PBEsol run on wurtzite CdSe (space group P63mc), neutral Cd vacancy (VCd), Cd-rich environment, 36 atoms per supercell finished: formation enthalpy = 3.3 eV
LDA run on stishovite (SiO2), neutral Si vacancy (VSi), O-rich environment, 24 atoms per supercell finished: formation enthalpy = 5.2 eV
WC run on Ga3AlO6 (space group Cm), neutral O vacancy (site 4 of 6), 30-atom cell, from the pure elements (remark: doubtful: it includes the strain energy of another functional's geometry) finished: formation enthalpy = 4.7 eV
vdW-DF-C09 run on Al5Sb4Bi (space group I-4m2), neutral Bi interstitial, 50-atom cell, from the pure elements (remark: doubtful: it includes the strain energy of another functional's geometry) finished: formation enthalpy = 2.9 eV
PBEsol run on WS3 (space group Imma), neutral W vacancy, 32-atom cell, S-rich finished: formation enthalpy = 1.3 eV
PET-OMAD-S (machine-learned potential) run on Ga2AlPAs2 (space group I-4m2), neutral As antisite on the P site (AsP), relative to the pure elements, supercell of 30 atoms finished: formation enthalpy = 0.2 eV
rev-vdW-DF2 run on AlB3N4 (space group Pm), neutral B vacancy (site 3 of 3), 32-atom cell, from the pure elements finished: formation enthalpy = 7.9 eV
PET-OMat-S (machine-learned potential) run on Al3As2Sb (space group P3m1), neutral Sb vacancy (VSb) (site 2 of 2), relative to the pure elements, supercell of 36 atoms finished: formation enthalpy = 2.4 eV
r²SCAN run on CoNi3Al4 (space group Im-3m), neutral Al vacancy (VAl), relative to the pure elements, supercell of 32 atoms (remark: doubtful: it includes the strain energy of another functional's geometry) finished: formation enthalpy = 2.8 eV
optB88-vdW run on Ta3Al5 (space group P4/mmm), neutral Al vacancy (next to 8 Al and 4 Ta), 32-atom cell, Ta-rich (remark: doubtful: it includes the strain energy of another functional's geometry) finished: formation enthalpy = 0.8 eV
MACE-MPA-0+D3(BJ) (machine-learned potential) run on MgHgZnTe3 (space group P3m1), neutral Te antisite on the Zn site (TeZn), relative to the pure elements, supercell of 24 atoms finished: formation enthalpy = 2.1 eV
PBEsol run on Li3CrO4 (space group Pmn21), neutral Li-on-Cr antisite, 32-atom cell, from the pure elements finished: formation enthalpy = 5.6 eV
PBEsol run on CaMn2Sb2 (space group P-3m1), neutral Sb vacancy (VSb), -2.4% biaxial epitaxial strain on (0001) (ordered-phase indexing), 30-atom simulation cell, elemental phases as reference finished: formation enthalpy = 2.8 eV
PBEsol run on Bi4P2Te5Se (space group P3m1), neutral Bi vacancy (VBi) (site 2 of 4), relative to the pure elements, supercell of 36 atoms finished: formation enthalpy = 1.4 eV
PBE run on In2GaAlO6 (space group P-6m2), neutral O vacancy (next to 1 Al), 30-atom cell, from the pure elements finished: formation enthalpy = 4.4 eV
r²SCAN run on Nb5CN4 (space group I4/m), neutral O interstitial, 30-atom cell, from the pure elements (remark: doubtful: it includes the strain energy of another functional's geometry) finished: formation enthalpy = 1.6 eV
r²SCAN run on AgAuO (space group Cmme), neutral O vacancy, 24-atom cell, from the pure elements finished: formation enthalpy = 0.8 eV
LAK run on CdZnIn4O8 (space group F-43m), neutral O interstitial (O_i), relative to the pure elements, supercell of 28 atoms (remark: doubtful: it includes the strain energy of another functional's geometry) finished: formation enthalpy = 1.7 eV
rSCAN run on Ag2AlGaTe4 (space group I-4), neutral Al interstitial (Al_i), relative to the pure elements, supercell of 32 atoms (remark: doubtful: it includes the strain energy of another functional's geometry) finished: formation enthalpy = 2.1 eV
PBEsol run on ScInAlN3 (space group P3m1), neutral In vacancy (VIn), relative to the pure elements, supercell of 24 atoms (remark: doubtful: it includes the strain energy of another functional's geometry) finished: formation enthalpy = 4.3 eV
PBEsol run on GeSi2 (space group P3m1), neutral Si-on-Ge antisite (site 2 of 4), 36-atom cell, Si-rich finished: formation enthalpy = 0.0 eV
PBE run on Nb2InC MAX phase (space group P63/mmc), neutral In vacancy (VIn), relative to the pure elements, supercell of 32 atoms finished: formation enthalpy = 2.1 eV
PBEsol run on CsSeO4 (space group I41/amd), neutral Cs vacancy (VCs), relative to the pure elements, supercell of 24 atoms finished: formation enthalpy = 6.3 eV
PBE run on HfZrTiN3 (space group I4mm), neutral Zr vacancy (VZr), relative to the pure elements, supercell of 30 atoms finished: formation enthalpy = 2.6 eV